Computed values

HSE06 hybrid DFT run on diamond cubic Si, B(i), most stable configuration of each charge state finished: Fermi level above EV at which the stable charge state changes between +1 and -1, for a hydrostatic volume change of -1.5% = 0.899 eV, Fermi level above EV at which the stable charge state changes between +1 and -1, for a hydrostatic volume change of +1.5% = 0.860 eV, ε(+1/-1) − E_VBM at -2% (001) biaxial strain, lowest-energy orientation = 0.782 eV, ε(+1/-1) − E_VBM at +2% (001) biaxial strain, lowest-energy orientation = 0.643 eV, (+1/-1) charge transition level above the VBM at -1% strain under uniaxial stress along [110], most favorable defect orientation = 0.779 eV, (+1/-1) charge transition level above the VBM at +1% strain under uniaxial stress along [110], most favorable defect orientation = 0.784 eV
HSE06 hybrid DFT run on Hf1 O2 [Pca2_1], V(Hf)–H(i) complex, most stable configuration of each charge state (remark: not checked against measurements) finished: Fermi level above EV at which the stable charge state changes between -1 and -3, for a hydrostatic volume change of -1.5% = 1.744 eV, Fermi level above EV at which the stable charge state changes between -1 and -3, for a hydrostatic volume change of +1.5% = 1.692 eV, defect level E(-1/-3) − Ev, (001) biaxial strain of -2% = 1.775 eV, defect level E(-1/-3) − Ev, (001) biaxial strain of +2% = 1.648 eV, ε(-1/-3) − E_VBM under [100] uniaxial stress at -1% strain = 1.741 eV, ε(-1/-3) − E_VBM under [100] uniaxial stress at +1% strain = 1.694 eV
HSE06 hybrid DFT run on C [Fd-3m], S on C's site, in its lowest form at each charge finished: Fermi level above EV at which the stable charge state changes between +2 and +1, for a hydrostatic volume change of -1.5% = 2.485 eV, Fermi level above EV at which the stable charge state changes between +2 and +1, for a hydrostatic volume change of +1.5% = 2.447 eV, ε(+2/+1) − E_VBM at -2% (001) biaxial strain, lowest-energy orientation = 2.294 eV, ε(+2/+1) − E_VBM at +2% (001) biaxial strain, lowest-energy orientation = 1.943 eV, (+2/+1) charge transition level above the VBM at -1% strain under uniaxial stress along [110], most favorable defect orientation = 2.391 eV, (+2/+1) charge transition level above the VBM at +1% strain under uniaxial stress along [110], most favorable defect orientation = 2.291 eV
HSE06 hybrid DFT run on BN [F-43m], Cu on B's site, in its lowest form at each charge (remark: not checked against measurements) finished: Fermi level above EV at which the stable charge state changes between -1 and -2, for a hydrostatic volume change of -1.5% = 3.802 eV, Fermi level above EV at which the stable charge state changes between -1 and -2, for a hydrostatic volume change of +1.5% = 3.745 eV, ε(-1/-2) − E_VBM at -2% (001) biaxial strain, lowest-energy orientation = 3.795 eV, ε(-1/-2) − E_VBM at +2% (001) biaxial strain, lowest-energy orientation = 3.660 eV, (-1/-2) charge transition level above the VBM at -1% strain under uniaxial stress along [110], most favorable defect orientation = 3.773 eV, (-1/-2) charge transition level above the VBM at +1% strain under uniaxial stress along [110], most favorable defect orientation = 3.748 eV
HSE06 hybrid DFT run on cubic InP [F-43m], O(P), most stable configuration of each charge state finished: Fermi level above EV at which the stable charge state changes between +1 and 0, for a hydrostatic volume change of -1.5% = 1.136 eV, Fermi level above EV at which the stable charge state changes between +1 and 0, for a hydrostatic volume change of +1.5% = 1.130 eV, defect level E(+1/0) − Ev, (001) biaxial strain of -2% = 1.059 eV, defect level E(+1/0) − Ev, (001) biaxial strain of +2% = 1.000 eV, ε(+1/0) − E_VBM under [110] uniaxial stress at -1% strain = 1.082 eV, ε(+1/0) − E_VBM under [110] uniaxial stress at +1% strain = 1.099 eV
HSE06 hybrid DFT run on alpha-Al2O3, Mo(Al), most stable configuration of each charge state (remark: the supercell may bias an open shell's anisotropy; not checked against measurements) finished: Fermi level above EV at which the stable charge state changes between +1 and 0, for a hydrostatic volume change of -1.5% = 3.483 eV, Fermi level above EV at which the stable charge state changes between +1 and 0, for a hydrostatic volume change of +1.5% = 3.429 eV, defect level E(+1/0) − Ev, (001) biaxial strain of -2% = 3.480 eV, defect level E(+1/0) − Ev, (001) biaxial strain of +2% = 3.211 eV, ε(+1/0) − E_VBM under [100] uniaxial stress at -1% strain = 3.463 eV, ε(+1/0) − E_VBM under [100] uniaxial stress at +1% strain = 3.423 eV
HSE06 hybrid DFT run on bixbyite Y2O3, Si(Y)–V(O) complex, most stable configuration of each charge state (remark: the supercell may bias an open shell's anisotropy; its two charges lie on unlike sites or axes; not checked against measurements) finished: Fermi level above EV at which the stable charge state changes between +2 and +1, for a hydrostatic volume change of -1.5% = 4.048 eV, Fermi level above EV at which the stable charge state changes between +2 and +1, for a hydrostatic volume change of +1.5% = 3.961 eV, ε(+2/+1) − E_VBM at -2% (001) biaxial strain, lowest-energy orientation = 4.026 eV, ε(+2/+1) − E_VBM at +2% (001) biaxial strain, lowest-energy orientation = 3.848 eV, (+2/+1) charge transition level above the VBM at -1% strain under uniaxial stress along [110], most favorable defect orientation = 4.012 eV, (+2/+1) charge transition level above the VBM at +1% strain under uniaxial stress along [110], most favorable defect orientation = 3.983 eV
HSE06 hybrid DFT run on wurtzite GaN [P6_3mc], Rh(i), most stable configuration of each charge state (remark: not checked against measurements) finished: Fermi level above EV at which the stable charge state changes between +1 and 0, for a hydrostatic volume change of -1.5% = 2.042 eV, Fermi level above EV at which the stable charge state changes between +1 and 0, for a hydrostatic volume change of +1.5% = 1.909 eV, defect level E(+1/0) − Ev, (001) biaxial strain of -2% = 1.937 eV, defect level E(+1/0) − Ev, (001) biaxial strain of +2% = 1.845 eV, (+1/0) charge transition level above the VBM at -1% strain under uniaxial stress along [100], most favorable defect orientation = 1.915 eV, (+1/0) charge transition level above the VBM at +1% strain under uniaxial stress along [100], most favorable defect orientation = 1.920 eV
HSE06 hybrid DFT run on w-AlN, B(Al)–B(Al) complex, most stable configuration of each charge state (remark: the pair may not be bound; its two charges lie on unlike sites or axes; not checked against measurements) finished: Fermi level above EV at which the stable charge state changes between +1 and 0, for a hydrostatic volume change of -1.5% = 1.157 eV, Fermi level above EV at which the stable charge state changes between +1 and 0, for a hydrostatic volume change of +1.5% = 1.388 eV, defect level E(+1/0) − Ev, (001) biaxial strain of -2% = 1.136 eV, defect level E(+1/0) − Ev, (001) biaxial strain of +2% = 1.411 eV, (+1/0) charge transition level above the VBM at -1% strain under uniaxial stress along [100], most favorable defect orientation = 1.317 eV, (+1/0) charge transition level above the VBM at +1% strain under uniaxial stress along [100], most favorable defect orientation = 1.350 eV
HSE06 hybrid DFT run on Ga1 In1 O4 Zn1 [P2/m], Li(Zn)–F(i) complex, ordered-cation model, ground-state structure for each q (remark: the pair may not be bound; the supercell may bias an open shell's anisotropy; not checked against measurements) finished: Fermi level above EV at which the stable charge state changes between -1 and -2, for a hydrostatic volume change of -1.5% = 1.504 eV, Fermi level above EV at which the stable charge state changes between -1 and -2, for a hydrostatic volume change of +1.5% = 1.552 eV, defect level E(-1/-2) − Ev, (001) biaxial strain of -2% = 1.562 eV, defect level E(-1/-2) − Ev, (001) biaxial strain of +2% = 1.428 eV, ε(-1/-2) − E_VBM under [100] uniaxial stress at -1% strain = 1.527 eV, ε(-1/-2) − E_VBM under [100] uniaxial stress at +1% strain = 1.536 eV
HSE06 hybrid DFT run on HfZrO4 [Pc], interstitial H next to interstitial O, an ordered alloy, in its lowest form at each charge (remark: not checked against measurements) finished: Fermi level above EV at which the stable charge state changes between -1 and -3, for a hydrostatic volume change of -1.5% = 4.235 eV, Fermi level above EV at which the stable charge state changes between -1 and -3, for a hydrostatic volume change of +1.5% = 4.208 eV, defect level E(-1/-3) − Ev, (001) biaxial strain of -2% = 4.192 eV, defect level E(-1/-3) − Ev, (001) biaxial strain of +2% = 4.222 eV, ε(-1/-3) − E_VBM under [100] uniaxial stress at -1% strain = 4.169 eV, ε(-1/-3) − E_VBM under [100] uniaxial stress at +1% strain = 4.266 eV
HSE06 hybrid DFT run on wurtzite ZnO [P6_3mc], V(Zn), most stable configuration of each charge state (remark: not checked against measurements) finished: Fermi level above EV at which the stable charge state changes between 0 and -1, for a hydrostatic volume change of -1.5% = 0.753 eV, Fermi level above EV at which the stable charge state changes between 0 and -1, for a hydrostatic volume change of +1.5% = 0.804 eV, defect level E(0/-1) − Ev, (001) biaxial strain of -2% = 0.738 eV, defect level E(0/-1) − Ev, (001) biaxial strain of +2% = 0.817 eV, (0/-1) charge transition level above the VBM at -1% strain under uniaxial stress along [100], most favorable defect orientation = 0.756 eV, (0/-1) charge transition level above the VBM at +1% strain under uniaxial stress along [100], most favorable defect orientation = 0.769 eV